Computed values

| Formula | Case | Theory | Remark | Reaction energy (from the separated reactants to the separated products) [eV] |
|---|---|---|---|---|
| OH-terminated amorphous HfO2 (6.7 OH nm⁻²) | reaction C4H7O2* + H2O → nPrCOOH + OH* at a full inhibitor layer of butanoic acid (bound by nPrCOOH + OH* → C4H7O2* + H2O; 5.0 per nm²), 1.19 nm² supercell | r²SCAN+rVV10 | this method missed its lab check on layers' densities and losses; one patch of a glass that a learned potential made | 1.23 |